Simulation summary

HSE06 run on alpha-quartz SiO2 [P3221], S on O's site next to a vacancy of Si, charge +1, spin 1/2, about C1 symmetry, nucleus: S with 2 O at 1.57 to 1.59 Å, part of the defect and with the most spin (remark: this charge is never the stable one; the isotropic part lacks core polarization) finished: A_iso(³³S) = 104 MHz, anisotropic ³³S hyperfine parameter b (A∥ = a + 2b) = 68.0 MHz
PBEsol on rescaled r2SCAN geometries run on nickel disilicide [Fm3̄m, no. 225], one N atom captured by the Si monovacancy, N next to 3 Si and 1 Ni, including the vacancy's formation, N taken from NH3 with release of H2, removed Si referred to the pure element (remark: not checked against measurements) finished: solution energy E_sol excluding zero-point energy = 3.19 eV, ZPE-corrected solution energy (ZPE from r2SCAN) = 2.79 eV
PBEsol on HSE06 geometries run on Al₂O₃ on SiO₂ (both amorphous), O vacancy (charge +2; 2.6 Å into the amorphous Al2O3 from the interface; nearest its centre are O at 1.9 Å, Al at 2.0 Å and O at 2.3 Å) in a stack (remark: atoms' shifts narrowly missed their lab check; one small model of the interface) finished: initial-state shift in the 2p binding energy of one aluminum atom caused by the defect centered 2.9 Å away = 1.46 eV, defect-induced O 1s BE shift without final-state effects (one atom 3.0 Å from the defect center, lower signed value of the 2 site types there) = 0.66 eV, change in O 1s binding energy on introducing the defect (initial-state model, single atom, higher in value of 2 kinds of site 3.0 Å from the defect centre) = 1.23 eV, initial-state shift in the 2p binding energy of one aluminum atom caused by the defect centered 3.0 Å away = 1.25 eV, initial-state shift in the 1s binding energy of one oxygen atom caused by the defect centered 3.1 Å away = 1.13 eV, defect-induced O 1s BE shift without final-state effects (one atom 3.2 Å from the defect center, lower signed value of the 2 site types there) = 1.18 eV
PBEsol run on pristine Mo(110) slab, band of the antisymmetric deformation of CH3 bonded to Mo and Si (mixed with the umbrella of CH3 bonded to Mo and Si; the lower in wavenumber of 2 such; one mode per cell) at the reacting site after the step SiMe3(NMe2) → SiMe3* + NMe2*, 1.1 nm² cell (remark: not checked against measurements; the product may have lower forms) finished: absolute IR intensity A per cell (E-field perpendicular to the surface) = 0.0 km/mol
HSE06 ΔSCF run on SiO₂ on the polar planes of GaN, N atom (bonded to 4 Ga at 1.96 to 2.00 Å; 2.9 Å from the defect's centre; 1.6 Å into the GaN from the interface at the Ga face (0001) of GaN) at an N vacancy (charge -1; 3.9 Å into the GaN from the interface at the Ga face (0001) of GaN) in a stack (remark: atoms' shifts narrowly missed their lab check; one small model of the interface) finished: XPS binding-energy shift of N 1s from the same atom's defect-free value = -0.49 eV
rev-vdW-DF2 run on CH₂ on Al/Sc-terminated Al₃Sc(111) with 8.6 preadsorbed CH₃ per nm², 1.16 nm² cell finished: Bader net charge Q_ads = -1.45 e, Δφ on adsorption = 0.07 eV, highest unscaled harmonic adsorbate frequency ω_max = 3031 cm⁻¹
LAK on r2SCAN geometries run on a-InZnO (In:Zn = 1:5), In atom (bonded to 6 O at 2.16 to 2.24 Å), defect-free, quenched sample 3 (remark: such values missed their lab check, which had only other elements; a learned potential made the glass) finished: ¹¹⁵In quadrupolar coupling constant C_Q = 173 MHz
ωB97M-V/SMD//B3LYP-D4 run on aqueous reaction Si(NH₂)(OH)₂-NH₂ + HF + H₃PO₄ (Si–N cleavage, silicon nitride cluster model), 3 further explicit waters, etchant at 1 mol/L, its parts already together, associative path (remark: this method missed its lab check; ωB97M-V's Si-N barriers are far below those from measured etch rates) finished: effective activation Gibbs energy at 25 °C (maximum rise above the lowest preceding minimum, reactants included) = 62.8 kJ mol⁻¹, log10 of the pseudo-first-order Eyring rate constant per bond in s⁻¹ at 25 °C and 1 mol/L preassociated etchant = 1.8
r2SCAN run on niobium-doped GeO₂ in the rutile (P42/mnm) structure (Nb on 2.08% of Ge sites, 7.5×10²⁰ Nb atoms per cm³), periodic array of neutral dopants, at the undoped r2SCAN lattice, no spin-orbit coupling (remark: not checked against measurements) finished: dopant scattering strength for electrons 1.07 eV from the band edge at scattering vector 0.62 Å⁻¹, as rms matrix element times cell volume = 14 eV Å³
RPBE//rev-vdW-DF2 run on reaction Ir(EtCp)(chd)* → Ir(EtCp)* + chd* on Ir(211), chd: 1,3-cyclohexadiene (remark: an adsorbate's ring lies on the surface, and has nearly left its metal; no saddle was found on the path) finished: energy of the highest point on the proposed path relative to the adsorbed reactant = 0.61 eV
r2SCAN run on Mg-for-Ni substitution at the Σ9 (221)[11̄0] STGB of CsCl-type NiAl, one solute atom per 0.74 nm² (remark: not checked against measurements) finished: solute binding energy at the most stable site relative to a substitutional site in bulk NiAl, negative if bound = -0.63 eV
r2SCAN on HSE06 geometries run on 3C-SiC [F-43m], Mg on Si's site, 3C polytype, charge +1, spin 3/2, about Td symmetry (remark: such values missed their lab check; not corrected for spin contamination; values under 150 MHz may be the supercell's) finished: axial ZFS D_SS from the spin-spin interaction alone = 0.00 MHz, magnitude of the transverse zero-field splitting from dipolar spin-spin coupling alone = 0.00 MHz